{"formula": "hydroxylated w-ZnO(0001) with a bridging OH coverage of 5.6 nm⁻²", "case": "surface O atom (bonded to 2 H and Zn; donating 2 H bonds to O; 0.6 Å above the adsorbate-free surface's top heavy atom) beside intact adsorbed hexafluoroacetylacetone (enol), adsorbed at a surface density of 0.92 × 10¹⁴ per cm²", "xc": "r2SCAN on r2SCAN+rVV10 geometries", "remark": "the slab has an unscreened polarization field; a bond of the surface opens", "ground-state partial charge on O from Bader analysis [e]": -1.35, "q_Bader(O) with the core hole (hole charge included) [e]": -0.87}
{"formula": "bare Ge(100) slab with p(2×2) dimer buckling", "case": "N atom (in C8H24N4Ta; bonded to 2 C and Ta; N-C 1.44 to 1.46 Å, N-Ta 2.00 Å; one of 3 alike) of reacted Ta(NMe2)5 (split into C8H24N4Ta (on Ge) and C2H6N (on Ge)), adsorbed at a surface density of 0.78 × 10¹⁴ per cm²", "xc": "r2SCAN ΔSCF on r2SCAN+rVV10 geometries", "remark": "its lab check passed, but had no case like this; other products may be lower", "N 1s binding energy (referenced to the vacuum level of the adsorbate-free surface, calibrated to one measured line) [eV]": 403.06}
{"formula": "ordered Ga₀.₅Al₀.₅Sb", "sg": "P4̄m2", "case": "arsenic interstitial defect, ordered compound, μi set to the pure elements", "xc": "rev-vdW-DF2 with HSE06 band edges", "remark": "a lower state may be missing; not checked against measurements", "formation energy with the Fermi level at midgap [eV]": 2.26, "thermodynamically stable charge state at EF = E_VBM + Eg/2 [e]": -1}
{"formula": "zinc-blende ZnS", "case": "titanium-for-zinc substitution, lowest formation energy configuration for each q", "xc": "HSE06 hybrid DFT", "remark": "not checked against measurements", "formation enthalpy change ΔHf of the defect (q = +1, EF = E_VBM) at -1.5% hydrostatic volumetric strain [meV]": 59, "formation enthalpy change ΔHf of the defect (q = +1, EF = E_VBM) at +1.5% hydrostatic volumetric strain [meV]": -57, "formation energy shift for q = +1 at EF = EV under -2% in-plane biaxial strain on (001), energetically preferred orientation [meV]": 89, "formation energy shift for q = +1 at EF = EV under +2% in-plane biaxial strain on (001), energetically preferred orientation [meV]": 10, "change in defect formation energy at -1% strain under uniaxial stress along [110] for charge state +1, most favorable orientation, Fermi level at the VBM [meV]": 51, "change in defect formation energy at +1% strain under uniaxial stress along [110] for charge state +1, most favorable orientation, Fermi level at the VBM [meV]": 5}
{"formula": "(101)-oriented alpha-cristobalite SiO₂ with 4.9 Q3 Si-OH surface sites per nm²", "case": "band of the symmetric Ir-C stretch of CH bonded to two C and Ir (mixed with the skeletal bend at CH bonded to two C and Ir; one mode per cell) at the reacting site after the step O-H* + Ir(EtCp)(cod) → O-Ir(cod)* + EtCpH (cod = 1,5-cyclooctadiene), A_cell = 1.6 nm²", "xc": "DFT (PBEsol)", "remark": "such values missed their lab check in r2SCAN+rVV10; another conformer than in r2SCAN+rVV10; the product may have lower forms", "band position (harmonic approximation) [1/cm]": 553}
{"formula": "amorphous ternary oxide containing indium and zinc in a mole ratio of 1 to 5", "case": "O atom (neighbours Zn at 2.03 Å (which has 4 O), In at 2.15 Å (5 O), In at 2.21 Å (5 O), In at 2.28 Å (6 O); 2.7 Å from the defect) at an O vacancy (charge 0; the missing O was bonded to 1 In and 3 Zn; nearest metals Zn at 1.7 Å, Zn at 1.8 Å, Zn at 2.1 Å, In at 2.2 Å and Zn at 2.9 Å), 1 eV broadening, energies calibrated against the measured ZnO peak", "xc": "LAK with a full core hole on r2SCAN geometries", "remark": "such values missed their lab check; a learned potential made the glass; it may ionize in a larger cell", "X-ray absorption onset E_onset at the O K edge (0.25 Mb criterion) [eV]": 531.23, "center of gravity of the O K-edge absorption from 528 to 548 eV [eV]": 538.16, "O K-edge XAS peak position (1st of 3 peaks) [eV]": 532.5, "absorption peak position E_peak at the O K edge (peak 2 of 3) [eV]": 537.8, "O K-edge XAS peak energy E_peak (3rd of 3) [eV]": 542.2}
{"formula": "the aqueous cleavage of the Si-O bond of Si(OSiH3)F2-OSiH3 (a cluster model of SiO2) by F⁻", "case": "no further explicit waters, etchant at 1 mol/L, associative path", "xc": "ωB97M-V/SMD//B3LYP-D4", "remark": "this method missed its lab check; rough, as its top isn't a saddle; with so few waters the barrier may be far off", "gas-phase electronic component of the free-energy barrier at 25 °C [kJ mol⁻¹]": 183.9, "continuum solvation contribution to the Gibbs energy of activation at 25 °C [kJ mol⁻¹]": -51.1, "zero-point component ΔE_ZPE of the Gibbs activation energy at 25 °C [kJ mol⁻¹]": -5.2, "thermal enthalpy contribution to the Gibbs free energy of activation at 25 °C [kJ mol⁻¹]": 3.8, "entropic contribution (−TΔS‡) to the Gibbs free energy of activation at 25 °C [kJ mol⁻¹]": -9.9}
{"formula": "SnSSe/PtSe₂ heterobilayer (top/bottom) in AbC/AcB stacking, upper layer Se-Sn-S bottom to top", "case": "stacking notation starts at the bottom, capitals mark anions, common in-plane lattice imposed on the layers", "xc": "rev-vdW-DF2 with spin-orbit coupling", "remark": "not checked against measurements; rough, as the gap is nearly or fully closed", "highest valence-band energy minus the top-side vacuum energy, at 0.34 of the way from the Γ point to the K point [eV]": -5.781, "VBM weight on layer 1 from the bottom [%]": 85, "VBM weight on layer 2 from the bottom [%]": 15, "energy of the conduction band bottom at M with the top-side vacuum level set to zero [eV]": -5.665, "fraction of the CBM probability density in layer 1 from the bottom [%]": 4, "fraction of the CBM probability density in layer 2 from the bottom [%]": 96}
{"formula": "elementary step SiHCl₃* → SiHCl₂* + Cl* on NiSi(111) (Ni/Si termination, CH₂CHCH₂ precoverage 1.7 nm⁻²)", "case": "lateral cell area: 1.16 nm²", "xc": "optB88-vdW//rev-vdW-DF2", "remark": "the same calculation in rev-vdW-DF2 missed its lab check on clean surfaces' barriers; the saddle is mainly another motion than the bond's breaking", "activation energy from the adsorbed reactant [eV]": 0.29, "Ea,rev (from separately adsorbed products) [eV]": 1.76, "coverage-induced shift of the transition-state energy from its clean-surface value, both relative to the gas phase [eV]": -0.54}
{"formula": "ZnInGaO4", "sg": "R3m", "case": "Ba on In's site, ordered model, charge -1, no free-carrier scattering, 1e20 defects/cm³", "xc": "HSE06 (partly with r2SCAN force constants) + T-matrix and Boltzmann transport", "remark": "the same calculation in r2SCAN missed its lab check on dopants that give free carriers; the defect's scattering is probably a little low; the real, disordered material conducts heat much less well", "avg. phonon-defect scattering rate (ΔIFC only, f = 0.5 THz) [ns⁻¹]": 0.013, "avg. phonon-defect scattering rate (ΔIFC only, f = 1 THz) [ns⁻¹]": 0.26, "avg. phonon-defect scattering rate (ΔIFC only, f = 1.5 THz) [ns⁻¹]": 23, "avg. phonon-defect scattering rate (ΔIFC only, f = 2 THz) [ns⁻¹]": 5.0, "avg. phonon-defect scattering rate (ΔIFC only, f = 3 THz) [ns⁻¹]": 33, "avg. phonon-defect scattering rate (ΔIFC only, f = 4 THz) [ns⁻¹]": 51}
{"formula": "Zn2SnO4 (P4122) with Ti on 6.25% of the Zn sites (1.5×10²¹ cm⁻³)", "case": "periodic array of neutral dopants, site beside 6 O, at the undoped r2SCAN lattice, site symmetry 2, no spin-orbit coupling", "xc": "LAK on r2SCAN geometries", "remark": "the same calculation in HSE06 missed its lab check", "calculated ΔEg (undoped host, same electron density, jellium background) [eV]": -0.008, "shift of the absorption edge to higher energy in the dopant-free host with the same number of extra electrons in jellium [eV]": 1.353, "optical effective mass m*_opt of the dopant-free host with as many extra electrons and a uniform neutralizing background [m_e]": 0.465, "bare plasma energy of the jellium-doped host at the same electron density [eV]": 2.14}
{"formula": "threefold-coordinated N with a dangling bond (bonded to three Ga) near the Si₃N₄/GaN(11̄00) interface", "case": "0.8 Å deep in GaN, measured from interface 1", "xc": "HSE06 hybrid DFT", "remark": "one site in one model; the carrier is trapped on other atoms nearby; this method failed its lab check on Si and SiC", "vertical charge transition level above the GaN VBM (charge 0 → -1) [eV]": 2.55, "ionic relaxation energy in charge state -1 after a vertical transition from charge state 0 [eV]": 0.95, "mass-weighted structural difference between the equilibrium geometries in charge states 0 and -1 [amu^½ Å]": 2.1}
{"formula": "HfZrO4", "sg": "Pc", "case": "Ag on Hf's site, net spin 0 μB at charge -1 and 1 μB at charge -2", "xc": "HISS", "remark": "such barriers missed their lab check, and real ones can be far lower", "classical electron-capture energy barrier from the crossing of the configuration-coordinate curves, initial charge -1 [eV]": 1.67, "Marcus activation energy for electron capture by the defect in charge state -1 [eV]": 2.01}
{"formula": "clean W(110) surface", "case": "one impact of a neutral 50 eV Ar atom, configuration of maximum force on the projectile, approach at 55° from perpendicular, extrapolated incoming path passing two first-layer W atoms at 1.26 and 1.01 Å, target temperature 0 K", "xc": "r2SCAN meta-GGA", "remark": "not checked against measurements; one trajectory, not a mean", "potential energy relative to the slab at rest and the projectile at infinity [eV]": 17.42}
{"formula": "homogeneous gas-phase protolytic reaction between GaHF₂ and H₂ producing GaH₂F and HF", "xc": "ωB97X-D3(BJ)", "S(products) − S(reactants) at 298 K and 1 bar [J/(mol K)]": 18.5, "ΔZPVE from reactants to products [kJ mol⁻¹]": 9.1}
{"formula": "bismuth in place of an titanium atom in amorphous Ti₄₂Si₈N₅₀", "case": "averaged over the different sites", "xc": "r2SCAN meta-GGA", "remark": "not checked against measurements; a learned potential made the glass; some hops don't start from their lowest state; sites were chosen for an easy hop of the host's atom", "hopping barrier to a neighbouring vacant Ti site [eV]": 0.51}
{"formula": "amorphous In-Zn oxide (In:Zn = 2:1)", "case": "O atom (bonded to 2 In and 2 Zn; 3.37 Å from the defect) at interstitial H (charge +1; as a hydroxyl; nearest metals Zn at 2.3 Å, In at 2.6 Å, In at 2.7 Å, In at 2.7 Å and In at 2.8 Å)", "xc": "LAK on r2SCAN geometries", "remark": "such values missed their lab check; a learned potential made the glass; the structure isn't a minimum in HSE06", "oxygen-17 quadrupolar coupling C_Q [MHz]": -2.01}
{"formula": "zircon-type ZrSiO₄", "case": "complex of a nitrogen-for-oxygen substitution and the oxygen vacancy, net charge 0, electron spin 1/2, roughly Cs local symmetry", "xc": "PBEsol on HSE06 geometries", "remark": "this charge is never the stable one", "integrated spin density summed over all N sites [electrons]": 0.11, "integrated spin density summed over all O sites [electrons]": 0.25, "integrated spin density summed over all Si sites [electrons]": 0.42, "integrated spin density summed over all Zr sites [electrons]": 0.22}
{"formula": "layered hexagonal (held flat) AlN with Mg on 25% of the cation sites and V on 12.5% of the cation sites", "case": "stress-free, one quasi-random Al30Mg12V6N48 cell", "xc": "r2SCAN+rVV10", "remark": "not checked against measurements", "relative energy (wurtzite phase = 0) [meV per formula unit]": 65.8}
{"formula": "the reactant complex of the gas-phase protolysis ReCl5 + CH3OH → Re(CH3O)Cl4 + HCl", "case": "triplet", "xc": "r2SCAN-D4//ωB97X-D3(BJ) (ωB97X-V for some structures)", "remark": "not checked against measurements; strong spin-orbit coupling is left out", "ΔH(298 K) relative to separated reactants [kJ mol⁻¹]": -73.2}
{"formula": "gas-phase reaction InMeF2 → InMeF + F", "xc": "a collision-limit estimate on CCSD(T)//PBE0-D3(BJ)", "remark": "not checked against measurements", "log10 of an upper bound on the high-pressure rate constant in s⁻¹ at 200 °C": -33.8, "log10 of an upper bound on the high-pressure rate constant in s⁻¹ at 300 °C": -24.9, "log10 of an upper bound on the high-pressure rate constant in s⁻¹ at 400 °C": -18.6}
{"formula": "RuO₄ on hydroxylated β-Ga₂O₃(010) carrying 5.8 on-top and 5.8 bridging OH groups per square nanometre", "case": "undissociated, 0.73 molecules/nm²", "xc": "r2SCAN+rVV10", "shortest bond from adsorbate Ru to surface O [angstrom]": 2.51, "shortest bond from adsorbate O to surface Ga [angstrom]": 2.19, "shortest H···O hydrogen-bond distance (surface O-H donor) [angstrom]": 2.28, "largest-magnitude change in Ru-O bond length on adsorption (signed) [angstrom]": 0.045}
{"formula": "niobium (Nb)", "sg": "Im3̄m", "case": "freestanding (110) thin film (t = 1.17 nm), thickness: 5 atomic layers, top-side adsorbate: ordered H at 6.4 atoms/nm², temperature: 300 K, transport direction: [11̄1̄], partitioning: atomic-sphere projection", "xc": "r2SCAN meta-GGA", "fraction of the ballistic conductance carried by the adsorbed H atoms [%]": 0.1, "ballistic conductance projected onto layer 1 from the top, normalized to the total [%]": 19.5, "ballistic conductance projected onto layer 2 from the top, normalized to the total [%]": 17.7, "ballistic conductance projected onto layer 3 from the top, normalized to the total [%]": 22.0, "ballistic conductance projected onto layer 4 from the top, normalized to the total [%]": 17.9, "ballistic conductance projected onto layer 5 from the top, normalized to the total [%]": 22.8}
{"formula": "the gas-phase ion-pair formation e⁻ + Te(NMe2)2 → Te(NMe2)⁻ + NMe2⁺ (rearranged) + e⁻", "xc": "B2GP-PLYP-D3(BJ)//ωB97X-D3(BJ)", "remark": "not checked against measurements", "minimum energy thermochemically required for the reaction at 0 K [eV]": 5.93}
{"formula": "Mo(N(CH₃)₂)4(NH₂)* → Mo(N(CH₃)₂)4* + NH₂* on Mo/N-terminated β-Mo₂N(001)", "xc": "optB88-vdW//rev-vdW-DF2", "remark": "this method puts whole depositions too far uphill", "energy of reaction with all species adsorbed separately [eV]": 0.11}
{"formula": "ordered Mg₀.₅Zn₀.₅Se", "sg": "P4̄m2", "case": "iridium-for-zinc substitution, alloy with ordered site occupancies", "xc": "r2SCAN+rVV10 with HSE06 band edges", "zero-phonon line energy E_ZPL for capture of an electron by the defect with charge +1 [eV]": 1.88, "reorganisation energy λ for electron capture by a centre of charge +1 [eV]": 0.42, "mean phonon energy ħω for electron capture at q = +1 [meV]": 25, "lower bound on the Huang–Rhys factor S for electron capture in charge state +1": 16.6, "classical barrier for electron capture by multiphonon emission at a center of charge +1 [eV]": 1.30, "photoluminescence linewidth at 300 K for recombination of a conduction-band electron with the defect in charge state +1 [eV]": 0.36}
{"formula": "γ-indium monoselenide", "sg": "R3m", "case": "palladium interstitial defect", "xc": "r2SCAN+rVV10 with HSE06 band edges", "remark": "a lower state may be missing; such peaks were too low in GaN", "PL peak position for radiative electron capture by the +1 charge state [eV]": 0.91}
{"formula": "reaction NiCp(NO)* → Ni(cyclo[CCHCHCHCH])(NO)* + H* on Si-terminated NiSi2(111) precovered with 15.6 Si per nm²", "case": "lateral cell area: 1.15 nm²", "xc": "harmonic transition-state theory on RPBE//rev-vdW-DF2", "remark": "the surface itself rearranges; may be too fast, as any rise to the separated fragments isn't counted", "log10 of the forward rate constant in s⁻¹ at 200 °C": -8.1, "log10 of the forward rate constant in s⁻¹ at 300 °C": -4.5, "log10 of the forward rate constant in s⁻¹ at 400 °C": -1.9, "log10 of the probability of reaction per surface impingement from the gas at 300 °C": -21.5}
{"formula": "H elimination from adsorbed cyclo[CH(SiH₂)CHCHCHCH] to adsorbed cyclo[CH(SiH)CHCHCHCH] plus adsorbed H on the Si-terminated Mo₅Si₃(110) surface", "xc": "RPBE//rev-vdW-DF2", "remark": "not checked against measurements", "energy of reaction with all species adsorbed separately [eV]": -0.13}
{"formula": "short-circuited TaN(111)/ZrO₂(100)/TaN(111) heterostructure with Ta-terminated TaN and with ZrO₂ in the tetragonal P42/nmc phase", "case": "8 cation planes thick, clamped to the polar phase's lattice, pseudocubic indices, fourfold axis in the plane along the polar phase's long axis, rock-salt TaN strained to fit the film, abrupt single-domain model, at the wider of its two interfaces", "xc": "r2SCAN+rVV10", "remark": "not checked against measurements; an electrode reconstructed", "number of contacts per unit area between film O and electrode Ta atoms [per nm²]": 22.5, "minimum distance between O in the film and Ta in the electrode [angstrom]": 2.07, "average O–Ta contact length (O in the film, Ta in the electrode) [angstrom]": 2.19, "number of contacts per unit area between film Zr and electrode Ta atoms [per nm²]": 26.3, "minimum distance between Zr in the film and Ta in the electrode [angstrom]": 2.90, "average Zr–Ta contact length (Zr in the film, Ta in the electrode) [angstrom]": 3.38}
{"formula": "gallium phosphide (GaP)", "case": "arsenic-for-gallium substitution, charge -1, spin 1/2, about C3v symmetry, nucleus: P with 3 Ga at 2.32 Å, 3.17 Å from the atom with the most spin", "xc": "r2SCAN on HSE06 geometries", "net spin within the atom's Voronoi cell [electrons]": 0.036}
{"formula": "antimony in place of an zirconium atom in amorphous Cu₅₀Zr₅₀", "case": "averaged over the different sites", "xc": "RPBE on r2SCAN geometries", "remark": "the same calculation in r2SCAN missed its lab check; a learned potential made the glass; only 1 site gave a value; sites were chosen for an easy hop of the host's atom", "ΔQ relative to Zr self-diffusion (ΔEm − Eb, vacancy mechanism, Eb > 0 for attraction) [eV]": 0.07}